Relaxed structures from a DFT study of SiH2I adsorbed on Ni-terminated δ-Ni2Si(100) (axes b < a < c) precovered with 13.4 Si per nm²

They can include metastable forms and reference structures, such as a clean host or a free molecule. Learned potentials proposed many of the starting structures, and made any amorphous part.

A slab (H2INi48Si39), relaxed in rev-vdW-DF2 with the first 32 atoms held:
90
Lattice="10.2355 0 0 -0.551 10.2207 0 0 0 25" pbc="T T F"
Ni 0.311 1.679 6
Ni 7.85 4.234 6
Ni 5.154 6.789 6
Ni 2.457 9.344 6
Ni 4.737 0.949 6.646
Ni 2.041 3.504 6.646
Ni 9.58 6.059 6.646
Ni 6.883 8.614 6.646
Si 9.008 0.055 6.872
Si 6.311 2.61 6.872
Si 3.615 5.165 6.872
Si 0.918 7.72 6.872
Si 2.542 1.332 7.232
Si -0.155 3.887 7.232
Si 7.384 6.443 7.232
Si 4.687 8.998 7.232
Ni 8.507 2.226 7.459
Ni 5.81 4.782 7.459
Ni 3.114 7.337 7.459
Ni 0.417 9.892 7.459
Ni 6.777 0.401 8.104
Ni 4.081 2.956 8.104
Ni 1.384 5.511 8.104
Ni 8.923 8.067 8.104
Ni 0.762 2.154 8.508
Ni 8.3 4.709 8.508
Ni 5.604 7.264 8.508
Ni 2.907 9.819 8.508
Ni 9.268 0.329 9.154
Ni 6.571 2.884 9.154
Ni 3.874 5.439 9.154
Ni 1.178 7.994 9.154
Si 5.001 1.226 9.313
Si 2.302 3.783 9.292
Si 9.847 6.337 9.305
Si 7.142 8.895 9.293
Si 8.778 2.485 9.733
Si 6.051 5.073 9.713
Si 3.369 7.62 9.697
Si 0.693 10.164 9.687
Ni 2.803 1.604 9.919
Ni 0.106 4.166 9.909
Ni 7.652 6.728 9.884
Ni 4.934 9.265 9.929
Ni 7.243 0.856 10.589
Ni 4.522 3.485 10.641
Ni 1.9 6.012 10.647
Ni 9.426 8.603 10.681
Ni 7.788 4.207 11.005
Ni 0.266 1.52 11.132
Ni 4.998 6.705 11.153
Ni 2.336 9.222 11.199
Ni 2.003 3.475 11.549
Ni 4.661 0.915 11.589
Ni 9.499 6.02 11.563
Ni 6.87 8.542 11.553
Si 6.229 2.522 11.899
Si 0.842 7.617 11.983
Si 8.377 10.185 12.047
Si 2.452 1.282 12.148
Si 10.02 3.816 12.143
Si 3.534 5.082 12.116
Si 7.271 6.35 12.092
Si 4.652 8.93 12.17
Ni 8.434 2.241 12.423
Ni 5.832 4.675 12.576
Ni 3.123 7.31 12.84
Ni 0.352 9.887 12.861
Ni 6.729 0.301 13.033
Ni 1.247 5.432 13.044
Ni 3.912 2.884 13.225
Ni 8.75 7.833 13.198
Si 2.446 9.361 13.726
Si 0.077 1.6 13.826
Si 5.061 6.562 13.862
Si 1.798 3.329 14.041
Si 7.55 3.919 14.042
Si 9.302 5.694 14.05
Si 4.664 0.874 14.092
Si 6.688 8.412 14.054
Si 8.072 1.656 14.691
Si 1.825 7.013 14.702
Si 0.032 8.573 14.728
Si 5.131 4.255 14.799
Si 6.499 0.046 15.47
Si 0.924 5.02 15.527
Si -0.237 9.471 16.88
H 8.7 10.157 17.146
I 2.111 0.948 17.167
H -0.003 8.42 17.916

A slab (H2INi48Si39), relaxed in rev-vdW-DF2 with the first 32 atoms held:
90
Lattice="10.2355 0 0 -0.551 10.2207 0 0 0 25" pbc="T T F"
Ni 0.311 1.679 6
Ni 7.85 4.234 6
Ni 5.154 6.789 6
Ni 2.457 9.344 6
Ni 4.737 0.949 6.646
Ni 2.041 3.504 6.646
Ni 9.58 6.059 6.646
Ni 6.883 8.614 6.646
Si 9.008 0.055 6.872
Si 6.311 2.61 6.872
Si 3.615 5.165 6.872
Si 0.918 7.72 6.872
Si 2.542 1.332 7.232
Si -0.155 3.887 7.232
Si 7.384 6.443 7.232
Si 4.687 8.998 7.232
Ni 8.507 2.226 7.459
Ni 5.81 4.782 7.459
Ni 3.114 7.337 7.459
Ni 0.417 9.892 7.459
Ni 6.777 0.401 8.104
Ni 4.081 2.956 8.104
Ni 1.384 5.511 8.104
Ni 8.923 8.067 8.104
Ni 0.762 2.154 8.508
Ni 8.3 4.709 8.508
Ni 5.604 7.264 8.508
Ni 2.907 9.819 8.508
Ni 9.268 0.329 9.154
Ni 6.571 2.884 9.154
Ni 3.874 5.439 9.154
Ni 1.178 7.994 9.154
Si 5.003 1.223 9.293
Si 2.304 3.786 9.306
Si 9.844 6.335 9.291
Si 7.145 8.892 9.314
Si 8.751 2.511 9.733
Si 6.067 5.072 9.687
Si 3.383 7.607 9.697
Si 0.696 10.148 9.713
Ni 2.813 1.615 9.885
Ni 0.11 4.163 9.908
Ni 7.641 6.718 9.919
Ni 4.941 9.258 9.929
Ni 7.206 0.891 10.589
Ni 1.856 6.053 10.647
Ni 9.427 8.537 10.641
Ni 4.589 3.487 10.682
Ni 0.288 1.615 11.005
Ni 7.694 4.18 11.131
Ni 5.036 6.662 11.199
Ni 2.381 9.184 11.154
Ni 9.552 6.02 11.547
Ni 4.666 0.932 11.553
Ni 2.005 3.421 11.563
Ni 6.853 8.535 11.59
Si 8.374 10.188 11.9
Si 6.224 2.526 12.048
Si 3.516 5.083 11.985
Si 2.456 1.215 12.093
Si 10.012 3.823 12.142
Si 7.338 6.349 12.148
Si 0.839 7.636 12.116
Si 4.621 8.959 12.171
Ni 8.525 2.155 12.422
Ni 0.31 9.909 12.577
Ni 3.087 7.345 12.841
Ni 5.808 4.715 12.86
Ni 6.68 0.348 13.033
Ni 1.31 5.37 13.043
Ni 3.857 2.771 13.2
Ni 8.859 7.896 13.224
Si 5.173 6.779 13.726
Si 7.782 3.996 13.826
Si 2.236 9.239 13.862
Si 0.014 1.363 14.042
Si 9.415 5.808 14.039
Si 4.546 0.743 14.056
Si 1.691 3.209 14.05
Si 6.813 8.538 14.094
Si 7.962 1.762 14.69
Si 4.517 4.326 14.73
Si 2.86 6.028 14.698
Si -0.071 9.186 14.8
Si 6.439 0.106 15.471
Si 0.913 5.032 15.526
Si 5.426 4.108 16.883
H 6.154 2.834 17.156
I 7.063 5.963 17.163
H 4.37 4.314 17.919
